DFT results

tetragonal Sr2ScTaO6 in P4/mmm, +3.6% [110]/[001] shear strain
functional: DFT (PBEsol)
computed smallest direct gap: 1.454 eV

tetragonal TiNbCr2C2 in P4mm
functional: DFT (PBEsol)
computed band gap: 0.00 eV

rhombohedral ScAlO3 in R-3c, at a pressure of 5 GPa
functional: PBEsol0
computed band gap: 6.57 eV

HfO2 in P42/nmc
functional: DFT (r2SCAN)
remark: doubtful: it includes the strain energy of another functional's geometry
energy relative to the Pbca structure: 40.44 meV/atom